Formula & Symmetry & Functional & D(E) averaged from about 0.4 eV below to about 0.4 eV above E$_{F}$ [states/eV per atom] \\
\hline
Pt$_{3}$Ta$_{5}$ & #65 & DFT (PBEsol) & 0.760 \\